Computed values

| crystal | symmetry | theory | atomic volume [Å3/atom] |
|---|---|---|---|
| Ti4VGa5 | P4/mmm | DFT-PBEsol | 14.7 |